First-principles data

| formula | case | functional | remark | result |
|---|---|---|---|---|
| formation of separated InH3⁻ and NH3 from the weakly bound fragment complex InH3(NH3)⁻ in the gas phase | - | ωB97M-V//ωB97X-D3(BJ) | not checked against measurements | fragmentation energy at 0 K 0.21 eV |
| pristine copper (100) substrate | C atom (in C3H9Si; bonded to 3 H and Si; one of 3 alike) of the adsorbed product of the step SiMe3(NMe2) → SiMe3* + NMe2*, coverage 0.99 per nm² | RPBE ΔSCF on r²SCAN+rVV10 geometries | not checked against measurements; the product may have lower forms | C 1s BE shift from C attached to 3 H and one Si in TMSDMA vapor, after addition of the adsorbate-free substrate's work function -1.50 eV |